First-principles data

With MACE-MPA-0+D3(BJ) (machine-learned potential), we obtain for Y3GaO6 in R3 an elastic constant C44 of 58.31 GPa, a Poisson's ratio (Hill average) of 0.329, a longitudinal speed of sound in a polycrystal of 6.431 km/s, a transverse speed of sound in a polycrystal of 3.247 km/s and an elastic Debye temperature of 457.4 K.

Calculations on rhombohedral Nb6TaN7 in No. 166 with PET-MAD-S 1.6 (machine-learned potential) yield an elastic constant C44 of 146.9 GPa.

With MACE-MPA-0 (machine-learned potential), we obtain for trigonal ScAlO3 in No. 156 an elastic constant C44 of 26.85 GPa, a Poisson's ratio (Hill average) of 0.252, a longitudinal speed of sound in a polycrystal of 6.763 km/s, a transverse speed of sound in a polycrystal of 3.893 km/s and an elastic Debye temperature of 567.4 K. Measurements on ScAlO3 (Pnma) find a transverse speed of sound of 4.86 km/s (polycrystal, bulk density 4.15 g/cm3). Measurements on ScAlO3 (perovskite, Pnma) find a longitudinal speed of sound of 10.08 km/s (isotropic aggregate value).

Calculations on cubic TlSc3 in No. 221 with LDA+U yield an elastic constant C44 of 38.92 GPa, a Poisson's ratio (Hill average) of 0.304, a longitudinal speed of sound in a polycrystal of 4.201 km/s, a transverse speed of sound in a polycrystal of 2.231 km/s and an elastic Debye temperature of 267.9 K.

With PET-OMat-S (machine-learned potential), we obtain for tetragonal Fe7CuC2 in No. 123 an elastic constant C44 of 44.07 GPa.

Calculations on Cd3Zn3S5Se in P3m1 with MACE-MPA-0 (machine-learned potential) yield an elastic constant C44 of 15.55 GPa, a Poisson's ratio (Hill average) of 0.340, a longitudinal speed of sound in a polycrystal of 4.266 km/s, a transverse speed of sound in a polycrystal of 2.099 km/s and an elastic Debye temperature of 244.0 K.

Calculations on trigonal HgCdSeTe in No. 156 with PBE (remark: doubtful) yield an elastic constant C44 of 10.71 GPa, a Poisson's ratio (Hill average) of 0.359, a longitudinal speed of sound in a polycrystal of 2.898 km/s, a transverse speed of sound in a polycrystal of 1.358 km/s and an elastic Debye temperature of 140.7 K.

With LDA, we obtain for cubic PdIr3 in No. 221 an elastic constant C44 of 200.1 GPa, a Poisson's ratio (Hill average) of 0.307, a longitudinal speed of sound in a polycrystal of 5.290 km/s, a transverse speed of sound in a polycrystal of 2.790 km/s and an elastic Debye temperature of 386.2 K.

With vdW-DF-cx, we obtain for CuAu-I-type GaAs0.5Sb0.5 (remark: doubtful) an elastic constant C44 of 39.56 GPa, a Poisson's ratio (Hill average) of 0.262, a Vickers hardness (empirical estimate) of 4.709 GPa, a longitudinal speed of sound in a polycrystal of 4.283 km/s, a transverse speed of sound in a polycrystal of 2.432 km/s and an elastic Debye temperature of 270.1 K.

Calculations on hcp Fe in P63/mmc with MEAM (force field) yield an elastic constant C44 of 44.20 GPa, a Poisson's ratio (Hill average) of 0.377, a longitudinal speed of sound in a polycrystal of 5.473 km/s, a transverse speed of sound in a polycrystal of 2.436 km/s and an elastic Debye temperature of 359.9 K. As measured, Fe (Im-3m) has a longitudinal speed of sound of 5957 m/s (293 K, soft iron) and a transverse speed of sound of 3224 m/s (293 K, soft iron). As measured, Fe (phase not stated) has a Debye temperature of 467 K (calorimetric, approximate high-temperature limit). As measured, Fe (α, Im-3m) has a Poisson's ratio of 0.28 (293 K).

With PET-MAD-S 1.6 (machine-learned potential), we obtain for tetragonal ZnCu3PdV3 in No. 99 an elastic constant C44 of 94.09 GPa.

With SevenNet-l3i5 (machine-learned potential), we obtain for hexagonal AgCo in No. 187 an elastic constant C44 of 33.92 GPa.